Compound & Space group & Case & Theory & Remark & Result & measured \\
\hline
CsRbSiO3 & C2/m, monoclinic & - & PBE0 & - & static dielectric constant 9.7 & - \\
ZnGa4As4S & Cm, monoclinic & - & r2SCAN meta-GGA & - & magnetization M 0.00 Bohr magnetons per atom & - \\
GaWN3 & Cc, monoclinic & (010)-oriented surface & r2SCAN meta-GGA & - & surface energy γ 1.44 J m⁻² & - \\
dysprosium titanate & P21, monoclinic & - & r2SCAN meta-GGA & 4f moments left out & magnetization M 0.00 Bohr magnetons per atom & - \\
NaAl2GeAs & P3m1, trigonal & - & r²SCAN+rVV10 & - & magnetization M 0.00 Bohr magnetons per atom & - \\
Co2AlGe2 & P3m1, trigonal & - & DFT-LDA & - & magnetization M 0.00 Bohr magnetons per atom & - \\
Pb3Th5O4 & P4/mmm & - & r2SCAN meta-GGA & the magnetic order is undecided & magnetization M 0.08 Bohr magnetons per atom & - \\
Ni4Ta2O9 & P-3c1, trigonal & - & Boltzmann equation in r²SCAN+U & - & coherence fraction κ_C/κ_L at 300 K (r2SCAN+U, BTE) 5.44 %; r2SCAN+U BTE mode-averaged phonon linewidth normalized by frequency at 300 K 2.10 % & - \\
TaFeRuIn & F-43m, cubic & - & r2SCAN meta-GGA & - & magnetization M 0.00 Bohr magnetons per atom & - \\
NaAuS & C2/m, monoclinic & temperature: 300, mass of: Na, mass: 204.0 & Boltzmann equation in the hybrid HSE06, with Na's mass set to 204 & relaxed again to an a axis 9% longer than its try's & direction-averaged lattice thermal conductivity κ_lat at 300 K from the HSE06 phonon BTE with one element's atomic mass altered 0.64 W/m·K; κ_L along the highest-κ_L direction with one element's mass modified (BTE, HSE06, 300 K) 0.88 W/m·K; lattice thermal conductivity along the least conductive direction at 300 K (BTE, HSE06, atomic mass of one element changed) 0.49 W/m·K; κ_L,max/κ_L,min at 300 K (HSE06 phonon BTE, mass of one element altered) 1.79; HSE06-BTE mean phonon thermal conductivity κ_ph at 300 K with no isotope disorder and the mass of one element substituted 0.64 W/m·K; mean frequency-normalised phonon broadening at 300 K from HSE06 Boltzmann transport with one element's atomic mass artificially changed 6.00 % & - \\
Sn3W4S11 & P-3, trigonal & - & r²SCAN+rVV10 & - & volumetric mass density 6.04 g/cm^3; energy relative to the most stable decomposition products 57 meV atom⁻¹; cohesive energy per atom 5.05 eV/atom & - \\
Ca2AlNbO6 & P21/c & - & HSE06 hybrid DFT & - & average volume per atom 11.0 Å³ per atom & - \\
Cu3HfTa3O11 & R-3c, rhombohedral & - & r²SCAN+U, harmonic & - & r2SCAN+U frequency of the lowest zone-center optical mode (imaginary reported as negative) -15 cm⁻¹; highest zone-centre mode frequency from r²SCAN+U, neglecting LO–TO splitting 875 cm⁻¹; r2SCAN+U frequency of the lowest cell-doubling zone-boundary phonon (imaginary modes listed as negative) -15 cm⁻¹; r2SCAN+U most negative phonon frequency (0 if no imaginary modes) -15 cm⁻¹; highest lattice vibrational frequency from r2SCAN with a Hubbard U correction 884 cm⁻¹ & - \\
wolframite-type indium niobate & - & - & r²SCANh & - & electronic dielectric constant 4.58; minimum optical phonon frequency at q = 0 121 cm⁻¹; highest zone-centre phonon wavenumber with the longitudinal-optical (LO) correction 841 cm⁻¹ & - \\
paramontroseite vanadium dioxide & - & - & r²SCAN+U & - & formation energy -2.41 eV/atom & VO2 (alpha, monoclinic, P21/c): formation enthalpy = -717.6 kJ/mol (298 K) \\
ZnMn4FeN6 & C2/m, monoclinic & (010)-oriented surface & r2SCAN meta-GGA & - & surface energy γ 0.86 J m⁻² & - \\
RbCu3O2 & P-3m1, trigonal & (0001)-oriented surface & r2SCAN meta-GGA & - & surface energy γ 0.29 J m⁻² & - \\
NaLiYScSeS3 & R3m, rhombohedral & - & r²SCAN with the gap of HSE06, with independent particles & - & imaginary refractive index k of the film at 193 nm 1.14; film refractive index at 193 nm 2.21 & - \\
Ta2IrB2 & P4/mbm, tetragonal & - & r2SCAN meta-GGA & - & average volume per atom 11.9 Å³ per atom & - \\
PbSn3O8 & C222, orthorhombic & - & G0W0 with spin-orbit coupling & - & calculated band-gap energy 2.80 eV & - \\
Sr2GaIrAsO3 & P4/nmm, tetragonal & - & DFT (PBEsol) & - & magnetization M 0.00 Bohr magnetons per atom & - \\
Bi2MnTiO6 & R3 & (01-12) surface & r²SCAN+U & - & surface energy γ 0.67 J m⁻² & - \\
TiV2O7 & Pa-3, cubic & - & DD-RSH-CAM & - & calculated lowest direct band-to-band transition energy minus band gap in DD-RSH-CAM 0.01 eV & - \\
TlPN2 & I-42d, tetragonal & - & r2SCAN meta-GGA & - & magnetization M 0.00 Bohr magnetons per atom & - \\
YZr2Ni3InBi2 & Imm2, orthorhombic & - & r²SCAN+rVV10 & - & average volume per atom 20.3 Å³ per atom & - \\
NbTe3Br & C2/c, monoclinic & - & HSE06 hybrid DFT & - & calculated band-gap energy 1.12 eV & - \\
LiAl4 & I4/m, tetragonal & - & r²SCAN, from the optical spectrum & - & free-carrier plasma frequency ω_p 8.89 eV & - \\
Fe2Al2As2O9 & Pbam, orthorhombic & - & r²SCAN+U & - & compression modulus 109 GPa & - \\
Nd2Mn2O7 & Fd-3m & - & r²SCAN+U & - & average volume per atom 12.0 Å³ per atom & - \\
ZrCuSiAs-type LaZnAsO & - & - & r2SCAN meta-GGA & - & G 42 GPa; tensile modulus 106 GPa & - \\
SrTi2O5 & Pmmn, orthorhombic & - & HSE06 hybrid DFT & - & calculated band-gap energy 4.86 eV & - \\
SrMg2P2 & P-3m1, trigonal & - & HSE06 hybrid DFT & - & formation energy -1.09 eV/atom & - \\